Within DFT-r2SCAN, K₂SnSeTe (P2₁/m, no. 11) is found to have a volume of 39 Å³/atom.
Within PET-OMAD-S (machine-learned potential), Tl₃In₅Te₄ (P3m1, no. 156) is found to have a volume of 31 Å³/atom.
Within DFT-r2SCAN, Zr₂Ti₃Ge₄ (P2₁/c, no. 14) is found to have a volume of 17 Å³/atom.
Within DFT-r2SCAN, Bi₂SSe₂ (Pnma, no. 62) is found to have a volume of 28 Å³/atom.
Within MACE-MPA-0 (machine-learned potential), SrIn2SnO6 (R-3) is found to have a volume of 16 Å³/atom.
Th₂Pd₂In (P4/mbm, no. 127) was studied in DFT-r2SCAN, where its volume equals 24 Å³/atom.
spinel magnesium gallium oxide (Fd-3m, no. 227) was studied in SevenNet-l3i5 (machine-learned potential), where its volume equals 11 Å³/atom.
YFBr₂ (Immm, no. 71) was studied in MACE-MPA-0+D3(BJ) (machine-learned potential), where its volume equals 28 Å³/atom.
Within PET-MAD-S 1.6 (machine-learned potential), Sr₃Zn₂Sn₄ (C2/m, no. 12) is found to have a volume of 28 Å³/atom.
Within DFT-r2SCAN, SrCa₃Au₂O₄Cl₂ (Pm, no. 6) is found to have a volume of 20 Å³/atom.
Within DFT-r2SCAN, Ba₂Ag₄Sn₃Ge (Amm2, no. 38) is found to have a volume of 26 Å³/atom.
Within DFT-PBEsol, PtIn5 (P21/m) is found to have a volume of 23 Å³/atom.
Within PET-OMat-S (machine-learned potential), Nb₂MoSi (P4₂/mmc, no. 131) is found to have a volume of 16 Å³/atom.
In₅GaAsPSb₄ (Cm, no. 8) was studied in DFT-PBEsol, where its volume equals 31 Å³/atom.
Au4Cu (I4/mmm) was studied in PET-MAD-S 1.6 (machine-learned potential), where its volume equals 17 Å³/atom.
Within DFT-PBEsol, BaAl₂S₄ (barium aluminum sulfide) (P4/nbm, no. 125) is found to have a volume of 25 Å³/atom.